{"compound": "orthorhombic ordered Sn0.5Ge0.5O2", "space_group": "Cmmm", "method": "rev-vdW-DF2", "magnetic moment [μB/atom]": 0.00}